First-principles data

formula; case; functional; entropy of activation at 298 K with respect to the free reactants (singlet channel, 1 bar standard state) [J/(mol K)]; ZPE(TS) − ΣZPE(isolated reactants) for the singlet path [kJ/mol]
formation of SiHCl2SiHF2 from SiH2Cl2 and SiF2 via gas-phase insertion; -; ωB97X-D3(BJ); -159.9; 0.7
ligand-exchange pathway from Si(CH3)4 + Zn(C2H5)2 to Si(CH2CH3)(CH3)3 + Zn(C2H5)(CH3) in the gas phase; -; ωB97X-D3(BJ); -188.4; 5.6
Rh(CH2CHCH2)(CO)2 + H2O → RhH(CH2CHCH2)(OH)(CO)2 (gas phase, oxidative addition); -; ωB97X-D3(BJ); -148.7; -1.5
ligand-exchange pathway from Al(CH3)2Cl + SiH2Cl2 to Al(CH3)Cl2 + SiH2ClCH3 in the gas phase; -; ωB97X-D3(BJ); -191.2; 7.2
the gas-phase ligand exchange SiCl(CH3)3 + Zn(C2H5)2 → Si(CH2CH3)(CH3)3 + Zn(C2H5)Cl; -; ωB97X-D3(BJ); -193.3; 5.7
reaction RuOF4(g) + SiH3N(CH3)2(g) → RuO(N(CH3)2)F3(g) + SiH3F(g); -; ωB97X-D3(BJ); -203.2; 9.7
gas-phase reaction Si(CH3)2(N(CH3)2)2 + Si(CH3)(OSiH3)3 → Si(CH3)3(N(CH3)2) + Si(OSiH3)3(N(CH3)2); "second reactant: a molecular model of a methyl; surface modeled: a low-k organosilicate"; ωB97X-D3(BJ); -263.8; 16.5
gas-phase reaction HfCp2Cl2 + SiH(OSiH3)3 → Hf(Si(OSiH3)3)CpCl2 + CpH; "second reactant: a molecular model of a hydride; surface modeled: silica"; ωB97X-D3(BJ); -215.9; 3.6